First-principles data

1. Ga2AlP3 (Cm), at 3 GPa: WC (remark: doubtful) average electron effective mass 0.27 m₀
2. IrAlF6 (R-3): r²SCAN computed VBM–CBM gap 2.78 eV
3. Hf4 N4 Zr1 (I4/m, no. 87), ε_biax = -0.5% in the (001) plane: r²SCAN strain perpendicular to the (001) plane 0.457 %
4. InGaCuO4 (R3m): r2SCAN+D3(BJ) magnetic moment 0.14 μB per atom
5. Mg2MnTeO6 (P1), spins up-up-down: PBEsol mean nearest-neighbor separation 1.985 Å
6. C6H2F4 (P2_1/c, no. 14): r2SCAN+D3(BJ) computed VBM–CBM gap 4.07 eV
7. fcc V: LDA computed VBM–CBM gap 0.00 eV; vs measured: V (Im-3m): band gap = 0 eV (a metal, no gap)
8. Au1 Cu1 In1 Sn2 (P3m1, no. 156): LDA E_f -0.02 eV atom⁻¹
9. Pb2HgTe2Cl2 (C2/m): LDA (remark: doubtful) hole conductivity effective mass (directional harmonic mean) 0.460 m₀
10. CoNi2Cu2 (P-3m1): r²SCAN cell volume per atom 10.9 A^3/atom
11. Ba1 P10 Sn7 (P1, no. 1): r2SCANh computed VBM–CBM gap 1.60 eV
12. Ta11NbCr4 (Pm-3m), -1% uniaxial strain along [111]: r²SCAN cell volume per atom 16.3 A^3/atom
13. Al1 Bi2 La1 O6 (P4/mmm, no. 123): PBEsol cell volume per atom 14.2 A^3/atom
14. Fe2 La1 N1 Si2 (Cmmm, no. 65): PBEsol (remark: not the ground state) E_f -0.59 eV atom⁻¹
15. As4 Hf1 Mo1 Nb2 (Pmm2, no. 25): PET-OMAD-S (machine-learned potential) (remark: without LO-TO splitting) highest phonon wavenumber at q = 0 (without LO–TO splitting) 275 1/cm
16. NiAgCu5 (R3m): r2SCAN+rVV10 (remark: doubtful: it includes the strain energy of another functional's geometry) E_f 0.11 eV atom⁻¹
17. Sb3 Te8 V1 (R-3m, no. 166): PBEsol+DMFT largest persistent d-electron local moment in the paramagnet 1.741 μ_B, max. d-shell μ_inst 2.427 μ_B
18. O2 Se2 Sr2 Zr1 (I4/mmm, no. 139): PBEsol computed VBM–CBM gap 1.69 eV
19. B6 Nb1 Ta2 (R-3m, no. 166): LAK density of states N(E) averaged over approximately EF ± 0.2 eV 0.315 states/eV per atom
20. Hg5 Se5 Te1 Zn1 (P3, no. 143), at the lattice parameters of Cd5ZnSe5Te: r²SCAN mean nearest-neighbor separation 2.590 Å, average distance from the Hg site to its 4 nearest neighbors 2.696 Å
21. 4H-SiC: PBEsol average electron effective mass 0.35 m₀; vs measured: electron mass = 0.4 m_e (4H, per valley with 3 valleys, used for Richardson constant on (0001))
22. CdMg7S6Se2 (P3m1), +1% biaxial strain in the (0001) plane: HSE06 average electron effective mass 0.27 m₀
23. Pt3 Sb4 Sr2 Zn1 (P-4m2, no. 115): MS1 density of states N(E) averaged over approximately EF ± 0.2 eV 0.289 states/eV per atom
24. Ag2 Co5 Ir1 (Amm2, no. 38), under uniaxial strain of +1% in the [001] direction: LDA density of states N(E) averaged over approximately EF ± 0.2 eV 1.402 states/eV per atom, electron spin polarization in an energy window around EF -69.54 %, max. atomic spin moment ms 1.755 μ_B